Computed values

When the gas-phase reaction LaCp2(OiPr) → LaCp2 + OiPr is calculated with a collision-limit estimate on ωB97M-V//PBE0-D3(BJ) (remark: not checked against measurements), the log10(k∞,max/s⁻¹) at 200 °C is -34.5, the log10(k∞,max/s⁻¹) at 300 °C is -25.1 and the log10(k∞,max/s⁻¹) at 400 °C is -18.5. We ran HSE06 on r²SCAN geometries on a Zn atom (bonded to 5 O; 3.66 Å from the defect) at an O vacancy holding one H (charge +1; as H on metal; the missing O was bonded to 2 In and 2 Zn; nearest metals In at 1.8 Å, In at 2.1 Å, Zn at 2.4 Å, Zn at 2.7 Å and Zn at 2.9 Å) in amorphous In-Ga-Zn oxide (In:Ga:Zn = 5:1:6) (remark: such values missed their lab check; a learned potential made the glass; includes a lasting rearrangement of the glass) and found that its ⁶⁷Zn quadrupolar coupling constant C_Q is -12.8 MHz. When the V(Au)-Nb(Au) associate in face-centered cubic Au (ground-state configuration along the migration path) is calculated with DFT (r2SCAN) (remark: the same calculation in PBEsol missed its lab check), the relaxation volume is -7.2 Å3. We ran LAK on r²SCAN geometries on a Zn atom (bonded to 5 O; to 4 O without the defect; 2.68 Å from the defect) at an O vacancy (charge +2; the missing O was bonded to 2 In and 2 Zn; nearest metals Zn at 2.2 Å, In at 2.5 Å, In at 2.6 Å, Zn at 2.7 Å and Zn at 3.1 Å) in a-In-Zn-O (cation ratio In:Zn = 1:2) (remark: such values missed their lab check; a learned potential made the glass) and found that its ⁶⁷Zn quadrupolar coupling constant C_Q is -22.7 MHz. When an ordered monolayer of the phosphonic acid C4H11O3P (R-PO(OH)2 → RPO3H* + ½ H2, R = butyl) on bare (100)-oriented TiC surface (surface density 4.29 molecules per nm², 2 in each cell) is calculated with BEEF-vdW on rev-vdW-DF2 geometries (remark: not checked against measurements), the ΔE_rxn per molecule (vs uncoated surface + gas, negative if favourable) is -1.54 eV and the work function of the bare surface is 4.65 eV. When an Ag(Si) center in 4H-SiC (4H polytype, charge +1, spin 1, on the hexagonal site of Si, about C1 symmetry, nucleus: C with 4 Si at 1.88 to 1.89 Å, 2.9 Å from the atom with the most spin, mean of 2 alike) is calculated with hybrid DFT (HSE06), the A(¹³C) principal value (smallest in magnitude) is 4.40 MHz, the ¹³C hyperfine principal value A2 (intermediate in magnitude) is 4.52 MHz, the principal ¹³C hyperfine coupling constant of largest magnitude is 10.8 MHz and the core spin-polarisation contribution to the ¹³C Fermi contact term is -2.13 MHz. When an O atom (bonded to 1 Ga and 3 Zn; 2.99 Å from the defect) at an O vacancy with one H 3.2 Å away (charge -1; as H on metal; the missing O was bonded to 1 In, 1 Ga and 2 Zn; the metals nearest to the vacant site are Ga at 1.5 Å, In at 1.9 Å, Zn at 2.2 Å, In at 3.0 Å and In at 3.6 Å) in amorphous indium gallium zinc oxide with an atomic ratio of In:Ga:Zn = 2:1:2 is calculated with HSE06 on r²SCAN geometries (remark: such values missed their lab check; a learned potential made the glass; metals trap two of the electrons, and in HSE06 such forms are almost never as stable as charge +1), the ¹⁷O QCC (C_Q) is -4.02 MHz. When an O vacancy near the interface of amorphous La2O3 on amorphous SiO2 (0.8 Å into the amorphous La2O3 from interface 2, at a site bonded to 3 La + 1 Si) is calculated with DFT (r2SCAN) (remark: one site in one model; the defect moves or rebonds away from this site; a nearby site is lower; a lower state of another sort isn't counted; not converged with the cell's size; a lower structure may be missing; the same calculation in HSE06 missed its lab check), the thermodynamic charge-state transition energy (+2/+1) measured from the valence band top of amorphous La2O3 is 0.79 eV. When the O atom (of those within 4 Å) whose 1s level changes most at an O vacancy (charge +2) in amorphous In-Ga-Zn oxide (In:Ga:Zn = 1:4:1) is calculated with r²SCAN with half a core hole (remark: such values missed their lab check; a learned potential made the glass; most sites include a lasting rearrangement of the glass), the 34-site average of the O K-shell photoabsorption threshold Eth (0.25 Mb crossing, 1 eV smearing, calibrated to the experimental ZnO peak position) is 532.26 eV, the minimum O K-edge absorption onset over 34 sites (cross-section threshold 0.25 Mb, 1 eV broadening, calibrated to the measured ZnO peak) is 531.34 eV, the highest O K-edge XAS onset energy among 34 sites (at a cross section of 0.25 Mb, broadened by 1 eV, aligned to the experimental ZnO peak) is 533.45 eV, the SD (1σ) of the O K-edge XANES onset energy over 34 sites is 0.59 eV, the O K-edge absorption onset averaged over the 4 sites bonded to 2 Ga and 1 Zn (0.25 Mb threshold, 1 eV broadening, calibrated to the measured ZnO peak) is 532.29 eV and the mean O K-edge absorption onset over the 11 sites bonded to 3 Ga (cross-section threshold 0.25 Mb, 1 eV broadening, calibrated to the measured ZnO peak) is 532.67 eV. We ran rev-vdW-DF2//r²SCAN+rVV10 on the etch reaction CrF3(s) + HCl(g) → CrF2Cl(g) + HF(g) of periodic bulk crystal of CrF3 (R-3c) (remark: only r2SCAN+rVV10 has a lab check's verdict) and found that its overall reaction energy, normalised to the number of atoms removed is 2.54 eV. We ran DFT (r2SCAN) on an O atom (bonded to 3 Ga; 3.81 Å from the defect) at interstitial H (charge -1; as H on metal; nearest metals Ga at 1.7 Å, Ga at 1.9 Å, Ga at 2.7 Å, Ga at 3.3 Å and Ga at 3.4 Å) in a-Ga-Zn-O (cation ratio Ga:Zn = 5:1) (remark: not checked against measurements; a learned potential made the glass; usually not the lowest form at this charge; without the cell's charged background, about 0.2 eV higher per unit of positive charge; with the core hole its sign may differ) and found that its initial-state O 1s core-level shift (CLS) from the mean O binding energy in the defect-free film is 0.01 eV and its initial-state O 1s core-level binding energy shift relative to the same atom in the defect-free structure is -0.05 eV. We ran LAK with a full core hole on r²SCAN geometries on an O atom (neighbours Zn at 2.04 Å (which has 4 O), In at 2.17 Å (5 O), In at 2.18 Å (5 O), In at 2.50 Å (5 O); 2.21 Å from the defect) at an O vacancy (charge +2; the missing O was bonded to 3 In and 1 Zn; nearest metals Zn at 2.1 Å, In at 2.4 Å, In at 2.5 Å, In at 3.0 Å and Zn at 3.7 Å) in amorphous In-Zn oxide (In:Zn = 2:1) (1 eV broadening, energy scale calibrated to ZnO's measured peak) (remark: not checked against measurements; a learned potential made the glass; includes a lasting rearrangement of the glass) and found that its O K-edge XANES peak height (absolute cross section, peak 1 of 3) is 0.95 Mb, its X-ray absorption cross-section σ at the 2nd of 3 O K-edge peaks is 0.80 Mb and its O K-edge absorption cross section at the 3rd of 3 peaks is 0.59 Mb. We ran hybrid DFT (HSE06) on Hf0.5Zr0.5O2:Y,V (9.38 and 9.38 cat%, respectively) in the monoclinic P21/c phase (no applied stress, one SQS realization with cell contents Hf13Zr13Y3V3O64) (remark: not checked against measurements) and found that its calculated energy band gap (counting any defect levels) is 3.65 eV. We ran one-shot HSE06 on r²SCAN+rVV10 orbitals and geometries on a free-standing (101) slab of tetragonal (P42/nmc) ZrO2 with 6 cation layers ((hkl) on the 3.6 × 3.6 × 5.2 Å cell, no adsorbates, 1 Y replacing Zr plus 1 H interstitial per 45 Å² in-plane cell, dopants in the first subsurface cation plane) (remark: the same calculation in r2SCAN+rVV10 missed its lab check; the doped film is only metastable with the dopants in the middle) and found that its segregation energy of Y dopants from mid-film sites (negative if energetically favourable) is -0.381 eV per Y. When the aqueous equilibrium [Pt(OH)4(H2O)2] + C2H7NO ⇌ [Pt(C2H6NO)(OH)3(H2O)] + 2 H2O (ligand, in any protonation state: ethanolamine) is calculated with LC-ωPBE-D3(BJ)/SMD//B3LYP-D4 with no outer waters (remark: not checked against measurements, and ωB97M-V/SMD's mean absolute error on binding constants is 9.3 log units), the log10 equilibrium constant (25 °C) is 17.8. We ran DFT-PBEsol on o-ZrO2 (Pca2₁, polar) ((011)-oriented film under -3% epitaxial (biaxial) strain, coherent switching in which polar and spacer layers interchange) (remark: not checked against measurements) and found that its polarization switching barrier is 26.5 meV per formula unit and its spontaneous polarization Ps (half the switched charge along c) is 59.6 μC cm⁻². When randomly placed I atoms on Ir sites in Ir (No. 225) (concentration of 5.8 per 100 host sites) is calculated with r²SCAN on PBEsol geometries, the density of states at the Fermi level is 0.90 states/(eV atom). When P6_3mc ZnO with a substitutional Sr_Zn concentration of 5.9×10²⁰ cm⁻³ (1.39% of Zn sites) (regularly spaced neutral dopants, constrained to the pristine r2SCAN cell) is calculated with DFT (r2SCAN) (remark: not checked against measurements), the mean Δa/a0 (free cell) is 0.257 %, the Δc/c upon cell relaxation is 0.187 %, the relative change in lattice parameter perpendicular to c at zero stress is 0.291 %, the dopant-induced linear strain normalized to dopant density is 4.36 Å3 and the calculated strain-induced band-gap shift (dopant lattice strain only) is -0.010 eV. When gaseous Rh(C5Me5)(CO) (name: carbonyl(pentamethylcyclopentadienyl)rhodium) is calculated with G0W0@ωB97X-D3(BJ)//ωB97X-D3(BJ) (remark: not checked against measurements; a ground state's spin is unsure), the vertical ionization energy from occupied level 7 (counted from the HOMO, degenerate levels as one) is 11.8 eV, the vertical ionization energy from occupied level 8 (counted from the HOMO, degenerate levels as one) is 12.7 eV, the vertical ionization energy from occupied level 9 (counted from the HOMO, degenerate levels as one) is 13.1 eV, the vertical ionization energy from occupied level 10 (counted from the HOMO, degenerate levels as one) is 13.4 eV, the vertical ionization energy from occupied level 11 (counted from the HOMO, degenerate levels as one) is 14.0 eV and the vertical ionization energy from occupied level 12 (counted from the HOMO, degenerate levels as one) is 14.5 eV. When a stepped Ni(100) surface with a single Bi adatom at a close-packed step is calculated with transition-state theory on RPBE (remark: the same calculation in r2SCAN+rVV10 missed its lab check on barriers; the prefactor is assumed, and may be tenfold off), the push-out rate per path for descending the step at 25 °C is 0.00070 s⁻¹, the push-out rate per path for descending the step at 100 °C is 0.85 s⁻¹, the push-out rate per path for descending the step at 250 °C is 2800 s⁻¹ and the push-out rate per path for descending the step at 400 °C is 250000 s⁻¹. We ran DD-r²SCAN on the O(As)-Mg(Ga) associate in zinc-blende GaAs (No. 216) (lowest-energy configuration for each charge state) and found that its minimum eigenvalue of the elastic dipole tensor P(q = -2), electron chemical potential at the VBM (positive for a defect that expands the host) is -11.7 eV, its middle principal elastic dipole moment at charge -2, Fermi level at VBM (sign convention: positive expands the crystal) is -10.7 eV and its highest principal component of the elastic dipole tensor, P_max (charge state -2, Fermi level at the valence band maximum, positive for expansion of the host) is 2.8 eV. We ran LAK on r²SCAN geometries on an O atom (bonded to 2 In and 1 Ga; 3.53 Å from the defect) at an O vacancy holding two H (charge +2; as one H on metal and a hydroxyl; the missing O was bonded to 1 In and 2 Ga; nearest metals Ga at 1.8 Å, Ga at 2.0 Å, In at 2.6 Å, In at 3.3 Å and In at 3.3 Å) in a-In-Ga-O (cation ratio In:Ga = 2:1) (remark: such values missed their lab check; a learned potential made the glass; includes a lasting rearrangement of the glass) and found that its ¹⁷O QCC (C_Q) is 2.63 MHz. We ran DFT-PBEsol on the band of the antisymmetric Si-O stretch of O bonded to two Si (one mode per cell) at the reacting site after the step O-H* + SiMe3(OEt) → O-SiMe2(OEt)* + CH4 on amorphous SiO2 surface with 4.1 OH groups per nm² (simulation cell of 1.5 nm²) (remark: not checked against measurements; one small patch, and a learned potential made the glass; the product may have lower forms) and found that its out-of-plane IR intensity per cell is 240 km/mol. We ran optB86b-vdW on a bilayer of SnSSe (S-Sn-Se from the bottom) on ZrSe2 midway between AbC AcB and AbC BaC stacking (sites lettered from the bottom, anions in capitals, strained to a common lattice) (remark: not checked against measurements; rough, as the gap is nearly or fully closed) and found that its potential step (top vacuum minus bottom vacuum) is 285.6 mV.